First-principles data

hcp ruthenium metal (P6₃/mmc, No. 194), +3% biaxial strain in the (10-10) plane, other dimensions held / GGA-PBE (remark: without LO-TO splitting) / highest zone-center phonon: 196 cm⁻¹